Calculated properties

* α-cristobalite SiO₂(101) at a surface fluorine density of 4.9 nm⁻², ligand transfer F* + B(CH3)3 → CH3* + BF(CH3)2, which hands CH3 to a top Si atom (originally bonded to 3 O and 1 F), 1.63 nm² slab cell: transition-state theory on HSE06-D3(BJ)//r2SCAN+rVV10 (remark: r2SCAN+rVV10 missed its lab check on barriers) log10 of the reaction rate per free site (s⁻¹) from the gas at 1 Torr and 150 °C -19.8, log10 of the reaction rate per free site (s⁻¹) from the gas at 1 Torr and 250 °C -16.2, log10 of the reaction rate per free site (s⁻¹) from the gas at 1 Torr and 350 °C -13.7, common logarithm of the elementary-step rate constant in s⁻¹ at 150 °C, referenced to the adsorbed state -11.7, common logarithm of the elementary-step rate constant in s⁻¹ at 250 °C, referenced to the adsorbed state -7.6, common logarithm of the elementary-step rate constant in s⁻¹ at 350 °C, referenced to the adsorbed state -4.7
* gaseous Ta(NH2)3, name: triamidotantalum: binary-encounter-Bethe (BEB) theory on G0W0 levels//ωB97X-D3(BJ) (remark: not checked against measurements) peak value of the total electron ionisation cross-section Q_ion 15.9 Å², electron energy at which the ionization cross section peaks 64 eV
* N₂H₄* → NH₂NH* + H* on Mo(321) precovered with 3.0 (CH₃)₃CN/nm², slab cell with a surface area of 1.67 nm²: harmonic transition-state theory on RPBE//rev-vdW-DF2 (remark: the layer has a lower arrangement that the search missed; the search may have missed a lower arrangement of the layer) log10(k_f/s⁻¹) at 200 °C 8.6, log10(k_f/s⁻¹) at 300 °C 9.5, log10(k_f/s⁻¹) at 400 °C 10.1
* amorphous InGaZnO_x (In/Ga/Zn molar ratio 1/2/1), Zn atom (bonded to 4 O at 1.89 to 2.44 Å), quenched, defect-free, sample ID 6: r²SCAN (remark: such values missed their lab check; a learned potential made the glass) C_Q(⁶⁷Zn) 40.2 MHz, η_Q 0.23
* gaseous dmp, name: 3-dimethylaminopropyl radical: G0W0@ωB97X-D3(BJ)//ωB97X-D3(BJ) (remark: not checked against measurements) ionization energy of occupied level 19, counted from the highest, degenerate levels grouped 28.5 eV
* a-GaZnO (Ga:Zn = 1:5), Zn atom (with a share of the trapped electrons; neighbours O at 1.96 and 2.00 Å; H at 2.09 Å; nearest metal Zn at 2.46 Å; 1.55 Å from the defect) at an O vacancy holding one H (charge -1; as H on metal; the missing O was bonded to 4 Zn; nearest metals Zn at 1.6 Å, Zn at 1.8 Å, Zn at 2.1 Å, Zn at 2.3 Å and Zn at 3.1 Å): r2SCAN ΔSCF (remark: not checked against measurements; a learned potential made the glass; it may ionize in a larger cell; metals trap two of the electrons, and in HSE06 such forms are almost never as stable as charge +1; without the cell's charged background, about 0.2 eV higher per unit of positive charge) Zn 2p core-level shift (CLS) from the mean Zn binding energy in the pristine film 0.04 eV
* cubic Y2O3 (Ia-3), Sn on Y's site, on the Y site with 6 O neighbours at a mean 2.28 Å, net spin 0 μB at charge +1 and 1 μB at charge 0: HSE06 + one-dimensional multiphonon theory (remark: one charge is never the lowest (negative U); from an extrapolated curve; near or past the s-wave limit, so it only shows fast capture; such values missed their lab check badly, and real capture can be far faster) direct multiphonon-emission cross section for conduction-band electron capture at 300 K, q = +1 3.8e-12 cm², direct multiphonon-emission cross section for conduction-band electron capture at 150 K, q = +1 8e-12 cm², direct multiphonon-emission cross section for conduction-band electron capture at 450 K, q = +1 2.3e-12 cm², direct multiphonon electron capture coefficient at 300 K for the defect in charge state +1 6.2e-05 cm³/s, E_σ for electron capture near 300 K, initial charge state q = +1 -0.03 eV
* 4H-silicon carbide (P6₃mc), titanium–fluorine defect pair (Ti_Si–Fᵢ), 4H polytype, charge 0, spin 1/2, on the quasi-cubic site of Si, about Cs symmetry, nucleus: Si with 4 C at 1.81 to 1.96 Å and 1 Ti at 2.58 Å, 2.58 Å from the atom with the most spin: PBEsol on HSE06 geometries (remark: this charge is never the stable one; rough, as it's sensitive to the k-mesh; the isotropic part lacks core polarization) Si-29 contact hyperfine constant -16.0 MHz, A_dip(²⁹Si) (A∥ = A_iso + 2A_dip) -1.09 MHz
* wurtzite AlN (P63mc), Y on Al's site next to Zn on Al's site, charge 0, spin 1/2, about Cs symmetry, nucleus: N with 2 Al at 1.86 to 1.87 Å, 1 Zn at 2.07 Å and 1 Y at 2.17 Å, with the most spin: HSE06 principal component of A(¹⁴N) with the smallest absolute value -6.43 MHz, intermediate-magnitude principal value of the ¹⁴N hyperfine tensor -6.85 MHz, A(¹⁴N) principal value (largest in magnitude) 83.5 MHz, core contribution to A_iso(¹⁴N) -30.0 MHz
* (001) SnF₄ surface, reaction Sn* + 4 F* + 2 C2H6(g) → Sn vacancy + SnF2(C2H5)2(g) + 2 HF(g) at a top Sn atom (originally bonded to 6 F), 1.65 nm² slab cell: rev-vdW-DF2//r2SCAN+rVV10 (remark: r2SCAN+rVV10 missed its lab check on which materials etch) overall reaction energy, normalised to the number of atoms removed 4.17 eV
* Ni₂Al₃ (P3̄m1), aluminum-site gallium, lowest-energy inequivalent site, rich limits bounded by the elemental phases or spontaneous vacancy formation, competing compounds not considered: r²SCAN (remark: not checked against measurements) solution energy of Ga under Ni-rich conditions, relative to bulk Ga -0.77 eV, solution energy of Ga under Al-rich conditions, relative to bulk Ga 0.30 eV
* gaseous Zr(CH3O)2Cl2: ωB97X-D3(BJ) magnitude of the dipole moment 4.43 D
* cubic rocksalt (B1) ZnO with lithium and indium substituting 25% and 25% of the cations, respectively, zero stress, one Zn₂₄Li₁₂In₁₂O₄₈ special quasirandom structure (SQS): PBEsol (remark: the same calculation in r2SCAN+rVV10 missed its lab check) energy difference from the wurtzite phase, E − E_wurtzite -11.3 meV per formula unit
* rock salt AlN with Be on 16.7% of the cation sites and Zr on 16.7% of the cation sites, stress-free, one quasi-random Al32Be8Zr8N48 cell: LDA (remark: the same calculation in r2SCAN+rVV10 missed its lab check) energy difference from the wurtzite phase, E − E_wurtzite 150.1 meV per formula unit
* aqueous-phase B–O bond scission by H2O in the B(OH)₂–OSi(OH)₃ cluster model of borosilicate glass, associative mechanism, in pure water, 2 extra water molecules treated explicitly: ωB97M-V/C-PCM//B3LYP-D4 (remark: this method missed its lab check) Gibbs energy change ΔG for forming the prereaction complex from the separated reactants at 25 °C 11.0 kJ mol⁻¹, activation free energy from the separated reactants to the first transition state (B–O bond formation) at 25 °C 39.2 kJ mol⁻¹, relative free energy ΔG of the adduct IM1 at 25 °C (separated reactants taken as zero) 42.1 kJ mol⁻¹, ΔG‡ of TS2 (3 H transfers) measured from the separated reactants at 25 °C 78.9 kJ mol⁻¹, ΔG of the second intermediate vs. separated reactants (adduct, 25 °C) 58.8 kJ mol⁻¹, G_rel of the 3rd intermediate (adduct, T = 25 °C, zero at isolated reactants) 85.3 kJ mol⁻¹
* iridium thermal ALD on the Ir(111) surface by alternating Ir(CH₂CHCH₂)(CO)₃ and CH₃CH₂OH pulses, doses: 10 Pa for 2 s then 100 Pa for 10 s, with 5 s purges: a mean-field microkinetic model on optB88-vdW//rev-vdW-DF2 (worse than guessing on published processes) (remark: this model missed its lab check; the model has no sink for the precursor's carbon, so any that stays limits growth; no growth of Ir, with solid C favoured; that may be false, as this functional puts deposition too far uphill; a gap in growth may be false, as a full layer can jam in the model) net areal density of Ir atoms added per cycle at 200 °C 0.14 atoms/nm²
* alpha-AlF₃ (011̄2), 6-fold coordinated site, reaction Al(OiPr)2* + F* + iPrOH(g) → Al(OiPr)3* + HF(g) at a top Al atom (originally bonded to 6 F), 1.92 nm² slab cell: HSE06-D3(BJ)//r2SCAN+rVV10 (remark: not checked against measurements; a state may be metastable) energy change on ligand uptake 1.23 eV
* La on Si's site in a stack of amorphous HfO2 and amorphous SiO2 between TiN(001) electrodes with 1.7 more O per nm², 3.5 Å from the electrode's outer plane at interface 2 (with the amorphous SiO2), in the amorphous SiO2, at a site bonded to 4 O, 8.6×10¹³ per cm²: LAK (remark: one site in one model; the defect moves or rebonds away from this site; includes another atom's leaving its site; only its sign was checked against measurements) shift of the metal/oxide barrier for electrons (positive toward higher effective work function) 0.68 eV
* bare Ni(111) substrate, ordered monolayer of the phosphonic acid C8H19O3P (R-PO(OH)2 → RPO3H* + ½ H2, R = octyl), 4.81 molecules per square nanometre, with 1 in the computational cell: rev-vdW-DF2 no. of gauche bonds in tails 0 per cell, average number of bonds to the surface 2 per molecule, average adsorbate–substrate bond length d(O–Ni) 1.98 Å
* one-electron reductive loss of H₂O from aqueous [Cu(C₄H₅NO₄)(H₂O)₂] giving [Cu(C₄H₅NO₄)(H₂O)]⁻, ligand, in any protonation state: L-aspartate: ωB97M-V/SMD//B3LYP-D4 with no outer waters and a literature proton hydration energy (remark: this method missed its lab check; the method's mean absolute error on like measurements is 0.49 V) E°_red (vs. SHE) 0.22 V
* indium phosphide (P6₃mc), (101̄0) face, wurtzite, 18.0 Å thick slab, relaxed (1×1) surface cell, cleaved between planes 2.41 Å apart, each face terminated by In and P, topmost P atom: r²SCAN vertical shift from the bulk lattice site (positive towards the vacuum) 0.24 Å, magnitude of the lateral shift from the unrelaxed bulk position 0.15 Å, Bader charge -0.81 e, minimum P-In distance 2.446 Å
* Si(111)–OH at 100% coverage of the Si atop sites, band of the bend of OH bonded to Si (4 modes per cell) at the reacting site after the step O-H* + SiMe3(NMe2) → O-SiMe3* + HNMe2, 1.2 nm² per periodic cell: r2SCAN+rVV10 (remark: an idealized termination; the product may have lower forms) intensity-weighted band center in the harmonic approximation 931 cm⁻¹, ω_harm (D in place of H) 684 cm⁻¹
* ZrO₂(1̄11) (monoclinic, clean surface), Si atom (bonded to H and 3 Cl, and to O of the surface) of intact adsorbed SiHCl3, 0.75 nm⁻² coverage: r2SCAN on r2SCAN+rVV10 geometries (remark: at best metastable, as a reacted form is lower) Si Bader charge (ground state) 2.91 e, Si Bader charge (core-hole state, incl. hole charge) 2.31 e, gain in QTAIM electron population of the adsorbate due to the core hole (exaggerates the charge transfer) 0.36
* gaseous GeMe2(iPr), name: isopropyldimethylgermanium: binary-encounter-Bethe (BEB) theory on G0W0 levels//ωB97X-D3(BJ) (remark: this method missed its lab check) peak value of the total electron ionisation cross-section Q_ion 19.8 Å²
* rearranged form of amorphous Si3N4 with NH2 and NH, then modified (added HCl: 0.9 per nm²), recoil ejection of Cl from the surface, kick along the outward normal to the Cl atom, which has 1 Cl-Si bond to the surface and lies 0.42 Å below the highest atom, 1.16 nm² cell at 0 K: HSE06 on r2SCAN geometries (remark: not checked against measurements; a learned potential made the glass) unrelaxed removal energy of neutral Cl (all atoms fixed) 4.99 eV
* luzonite-type Ga₃AlAs₄, magnesium interstitial, ordered structure, atoms exchanged with the bulk elements: HSE06 (remark: a lower state may be missing; not checked against measurements) formation energy for E_F in the middle of the band gap 1.31 eV, preferred defect charge q with the electron chemical potential at mid-gap 2 e, formation energy in the +2 charge state with the Fermi level at the valence band maximum -0.36 eV
* short-circuited Cr(110)/HfO₂(001)/Cr(110) capacitor with a polar Pca2_1 film, body-centred cubic Cr strained onto a film of 8 cation planes, atomically abrupt contacts, single-domain state, zero of polarisation at cubic fluorite: spin-polarized r2SCAN+rVV10 on geometries relaxed without spin (remark: the same calculation in r2SCAN+rVV10 missed its lab check; the electrode is strained by up to 5.4%; sensitive to spin; includes any change in the interface's bonding) change in electron Schottky barrier height on polarization reversal (P away from minus toward the electrode) -0.09 eV
* 3-layer stack of α-In2Se3 (fourfold side down) in AbBcA CaAbC BcCaB stacking, bottom-up stacking notation, uppercase anions: optB86b-vdW (remark: not checked against measurements; rough, as the gap is nearly or fully closed; sensitive to the choice of valence shells) interlayer adhesion energy per interface 20.09 meV/Å^2
* a-GaZnO (Ga:Zn = 1:2), Ga atom (with a share of the trapped electrons; neighbours O at 1.88, 1.90 and 1.91 Å; nearest metal Zn at 2.42 Å; 4.68 Å from the defect) at interstitial H (charge -1; as a hydroxyl; nearest metals Ga at 2.5 Å, Zn at 2.6 Å, Zn at 2.7 Å, Zn at 2.8 Å and Ga at 2.8 Å): HSE06 ΔSCF on r2SCAN geometries (remark: not checked against measurements; a learned potential made the glass; metals trap two of the electrons, and in HSE06 such forms are almost never as stable as charge +1; without the cell's charged background, about 0.2 eV higher per unit of positive charge) Ga 2p core-level shift (CLS) from the mean Ga binding energy in the pristine film -0.57 eV
* O-precovered Ru(0001) (0.25 ML, hcp sites, 2×2), W atom (bonded to 5 Cl, and to O of the surface) of intact adsorbed WCl5, 0.99 nm⁻² coverage: RPBE ΔSCF on r2SCAN+rVV10 geometries (remark: not checked against measurements; about the mean of a spin-split line; less sure for a transition metal in a compound) E_B(W 4f7/2) + Φ(adsorbate-free surface) − E_B(W 4f7/2 of W bonded to 6 F in gas-phase WF₆) -7.85 eV
* interstitial S in the subsurface of Si/Ti-terminated TiSi(210), axes b < c < a, 1.0 S atoms/nm², most stable site up to 2.15 Å deep: BEEF-vdW on rescaled rev-vdW-DF2 geometries (remark: the same calculation in rev-vdW-DF2 missed its lab check on pure metals; metastable, as a structure with a displaced host atom lies over 1 eV lower) E_abs(S) relative to gas-phase H₂S minus H₂ (negative = energetically favorable) 1.99 eV, energy relative to adsorbed S 3.88 eV
* CH₃C(CH₂)O/W(110): rev-vdW-DF2 closest C(ads)–W(surf) contact 2.30 Å, closest H(ads)–W(surf) contact 2.14 Å, closest O(ads)–W(surf) contact 2.14 Å, longest intra-adsorbate C-H bond length 1.14 Å, longest C–C bond in the adsorbed species 1.50 Å, intra-adsorbate C–O bond length 1.42 Å